Crystal & Space group & System & Method & E_surf [J/m²] \\
\hline
Nb-Cu compound Nb6Cu7 & R-3m & (10-11) facet, slab thickness = 4.2 Å & DFT (r2SCAN) & 2.21 \\
yttrium aluminum silicide (Y2Al3Si2) & C2/m & (100) facet, slab thickness = 9.9 Å & DFT (r2SCAN) & 1.31 \\
CaIrGaAl & C2/m & (001) surface, 21.3 Å film & PET-OMAD-S (machine-learned potential) & 1.02 \\
Cu-Zn compound Cu2Zn3 & Fdd2 & (010) facet, slab thickness = 9.2 Å & PET-OMat-S (machine-learned potential) & 1.17 \\